Simulation summary

| Formula | Space group | Functional | Result |
|---|---|---|---|
| hexagonal barium antimonide BaSb | P6̄2m, #189 | r2SCAN+rVV10 | hull distance 2 meV per atom; E_coh 3.73 eV atom⁻¹; density ρ 5.02 g/cm³; energy of formation including the spin-orbit interaction -1.224 eV atom⁻¹ |
| LiTi4S8 | C2/m | r2SCAN | E_form -1.56 eV atom⁻¹ |
| hexagonal magnesium iridium platinum germanide Mg₄IrPtGe₂ | P6̄m2, #187 | r2SCAN | optical dielectric constant (real part, 633 nm) 5.4; imaginary part of the dielectric function at 633 nm 17 |
| orthorhombic intermetallic ReGa₅ | Cmce, #64 | r2SCAN | principal EFG component V_zz at the Re site -5.85 ×10²¹ V/m²; EFG asymmetry parameter η at the Re site 0.69; magnitude of e²qQ/h at the Re site 274 MHz; position of the highest-frequency peak in the rhenium NQR spectrum 76.4 MHz |